Task: estimate the r²SCAN result for an O atom (bonded to 1 Ga and 3 Zn; 3.56 Å from the defect) at interstitial H (charge -1; as a hydroxyl; nearest metals Zn at 2.4 Å, Ga at 2.4 Å, Zn at 2.5 Å, Zn at 2.7 Å and Zn at 2.7 Å) in a-Ga-Zn-O (cation ratio Ga:Zn = 1:5) (remark: such values missed their lab check; a learned potential made the glass; metals trap two of the electrons, and in HSE06 such forms are almost never as stable as charge +1; includes a lasting rearrangement of the glass).
Answer: ¹⁷O C_Q 3.26 MHz and electric-field-gradient (EFG) asymmetry η 0.38

Task: estimate the LAK on r²SCAN geometries result for an O atom (bonded to 3 In and 1 Ga at 1.99 to 2.48 Å) in non-crystalline In–Ga–Zn oxide with [In]:[Ga]:[Zn] = 10:1:1 (defect-free, melt-quenched sample 6) (remark: such values missed their lab check; a learned potential made the glass; the sign means little, as η is near 1).
Answer: ¹⁷O C_Q 2.89 MHz